First-principles data

formula, case, functional, remark, "solute binding energy at the most stable site relative to a substitutional site in bulk Al, negative if bound [eV]"
Ni at the Σ3 (111)[1-10] symmetric tilt grain boundary in fcc Al, one solute atom per 0.83 nm², r2SCAN, this method missed its lab check; may depend on the cell's size, 0.00